Simulation summary

Q: What does r2SCAN give for Sr$_2$Sb$_2$BiP (Imma) (remark: doubtful: the cell and its end members may not have kept one structure)?
A: The energy of mixing from SrSbP and SrSbBi in the P4/nmm structure is 33.81 meV/atom.